| Compound | Space group | System | Method | Remark | Result | measured |
|---|---|---|---|---|---|---|
| orthorhombic perovskite CaOsO3 | - | 189Os Mössbauer spectroscopy | r2SCAN meta-GGA | - | Os Mössbauer quadrupole coupling constant e²qQ -7.67 mm/s; V_zz(Os) -10.8 ×10²¹ V/m²; η of the EFG at Os 0.62 | - |
| α-cristobalite GeO2 | P41212 | Cr on Ge's site, in the growth that favours it most | r²SCAN with HSE06 band edges | - | ΔH_f (E_F = E_VBM + E_g/2) 1.17 eV | - |
| Zr3IrPdAuZn3 | P-6, No. 174 | - | r2SCAN meta-GGA | - | V_zz(Ir) 39.8 ×10²¹ V/m²; η of the EFG at Ir 0.00 | - |
| Ir2VGa | P4/mmm, No. 123 | - | r2SCAN meta-GGA | - | V_zz(Ir) 15.2 ×10²¹ V/m²; η of the EFG at Ir 0.02; magnitude of e²qQ/h at the Ir site 300 MHz; highest zero-field quadrupole resonance frequency of the Ir nuclei 150 MHz | - |
| Li8TaNb7O24 | R3, No. 146 | F incorporated on the O sublattice, site 9b at 0.02 0.67 0.22, in the growth that favours it most | r²SCAN with HSE06 band edges | further charges may be stable | ΔH_f (E_F = E_VBM + E_g/2) -1.01 eV | - |
| amorphous niobium-oxygen (28.6 at.% Nb and 71.4 at.% O) | - | Co incorporated on the Nb site | HSE06 hybrid DFT | this method failed its lab check; a learned potential made the glass | standard deviation over sites of the -2/-3 transition level above the valence band edge 0.22 eV | - |
| Ag3InAl2Se6 | I-4, No. 82 | - | HSE06+SOC | - | relaxation-time-normalized electrical conductivity of the undoped crystal at 900 K 0.00011 ×10¹⁸ per Ω m s | - |
| rutile stannic oxide | P4_2/mnm, No. 136 | Al incorporated on the Sn sublattice | r²SCAN with HSE06 band edges | further charges may be stable | (0/-) thermodynamic transition level above the valence band edge 1.10 eV; (0/-) thermodynamic transition level below the conduction band edge 1.74 eV | - |
| GST-124 | R3m, No. 160 | interstitial Sb | HSE06 hybrid DFT | - | (3+/+) thermodynamic transition level above the valence band edge 0.25 eV; (3+/+) thermodynamic transition level below the conduction band edge 0.15 eV | - |
| MgPtIrO6 | P-31c, No. 163 | - | r2SCAN meta-GGA | - | Curie-Weiss temperature θ_CW -104 K | - |
| Mg8Ir2Bi3 | Cmmm, No. 65 | - | r2SCAN meta-GGA | - | V_zz(Ir) 8.05 ×10²¹ V/m²; η of the EFG at Ir 0.06; magnitude of e²qQ/h at the Ir site 159 MHz; highest zero-field quadrupole resonance frequency of the Ir nuclei 79.5 MHz | - |
| YTiCo4 | F-43m | - | r2SCAN meta-GGA | - | spin stiffness D 740 meV Å²; exchange stiffness constant 13 pJ/m | - |
| CsKAuH3 | P63/mmc | 197Au Mössbauer spectrum | r2SCAN meta-GGA | - | quadrupole splitting (QS) at the Au site 10.07 mm/s; V_zz(Au) 95.0 ×10²¹ V/m²; η of the EFG at Au 0.00 | - |
| AgCoRhF6 | P312 | - | r²SCAN+U | - | rms displacement of F along c at 298 K 0.153 Å; rms displacement of F perpendicular to c at 298 K 0.126 Å | - |
| Cs3LiIrO4 | C2/c, No. 15 | - | r2SCAN meta-GGA | - | V_zz(Ir) 51.6 ×10²¹ V/m²; η of the EFG at Ir 0.12 | - |
| orthorhombic ZnSb | Pbca | - | vdW-DF3-opt2 | - | formation energy per atom -0.02 eV per atom | formation enthalpy = -19 kJ/mol (rhombic, 298 K) |
| Ti4Co2Ni3 | C2/m, No. 12 | - | r2SCAN meta-GGA | - | mean spins by Hirshfeld partitioning (Co) 1.24 μB | - |
| SrAg6F8 | R-3, No. 148 | - | GW (G₀W₀@r²SCAN) | - | theoretical E_g^dir 3.36 eV; theoretical band-gap energy (incl. SOC) 3.18 eV; theoretical E_g^dir (with SOC) 3.28 eV | - |
| barium metatantalate | P-31m, No. 162 | interstitial Ba, in the growth that favours it most | r²SCAN with HSE06 band edges | further charges may be stable | energy of formation for net charge +1 with the electron chemical potential at the VBM -0.31 eV | - |
| Ba6IrO2 | C2/m, No. 12 | - | r²SCAN+rVV10 | - | density of states at the Fermi energy 0.44 per eV per atom; γ_band 9.45 mJ/(mol K²) | - |
| KAuNpS3 | Cmcm, No. 63 | 197Au Mössbauer spectroscopy | r²SCAN+rVV10 | - | quadrupole splitting (QS) at the Au site -2.14 mm/s; V_zz(Au) -20.0 ×10²¹ V/m²; η of the EFG at Au 0.26 | - |
| Na3CoCr3Se8 | R-3m | - | r²SCAN+SOC | - | local orbital moment on Cr for spin quantisation along the c axis -0.005 μB; orbital moment μ_L of Cr for spins parallel to the a axis -0.001 μB | - |
| AcAuSbH | P3m1 | 197Au Mössbauer spectrum | r2SCAN meta-GGA | - | quadrupole splitting (QS) at the Au site -1.21 mm/s; V_zz(Au) -11.4 ×10²¹ V/m²; η of the EFG at Au 0.00 | - |
| YCoGeH | P4/nmm, No. 129 | - | r²SCAN+SOC | - | local orbital moment on Co for spin quantisation along the c axis 0.052 μB; orbital moment μ_L of Co for spins parallel to the a axis 0.051 μB | - |
| tetragonal Ca2ZnN2(001) with a cubic CsPbF3(100) overlayer | - | - | r²SCAN+rVV10 with HSE06 band edges | this method missed its lab check | conduction band discontinuity ΔE_c (positive if higher in CsPbF3) 0.32 eV | - |
| V6CoGe | Pm-3, No. 200 | - | r²SCAN+SOC | - | MAE per unit volume 0.27 MJ/m³; anisotropy energy E_ani 0.17 meV per magnetic atom | - |
| IrGa | P213 | - | r2SCAN meta-GGA | - | V_zz(Ir) 14.6 ×10²¹ V/m²; η of the EFG at Ir 0.00; magnitude of e²qQ/h at the Ir site 288 MHz; highest zero-field quadrupole resonance frequency of the Ir nuclei 144 MHz | - |
| Cu2InGaSe4 | I-42m | holes | HSE06+SOC | - | largest ratio of power factor to scattering time at 300 K 10 ×10¹⁰ W/(m K² s); largest ratio of power factor to scattering time at 600 K 36 ×10¹⁰ W/(m K² s); largest ratio of power factor to scattering time at 900 K 66 ×10¹⁰ W/(m K² s) | - |
| MnFeCo2P2 | Pmc2_1, No. 26 | - | r²SCAN+SOC | - | orbital moment μ_L of Mn for spins parallel to the a axis 0.019 μB; orbital moment μ_L of Fe for spins parallel to the a axis 0.012 μB; Mn orbital moment for magnetization along the b axis 0.016 μB | - |
| Fe(SeO4)F | C2/c, No. 15 | - | r²SCAN+SOC | - | MAE per unit volume 0.085 MJ/m³; anisotropy energy E_ani 0.048 meV per magnetic atom | - |
| carbon | Fd-3m, No. 227 | P–P complex (P(C)–P(C)) | HSE06 hybrid DFT | - | (2+/+) thermodynamic transition level above the valence band edge 3.11 eV; (2+/+) thermodynamic transition level below the conduction band edge 2.19 eV | - |
| CsCrVCl6 | P312 | - | r²SCAN+SOC | - | local orbital moment on Cr for spin quantisation along the c axis -0.016 μB | - |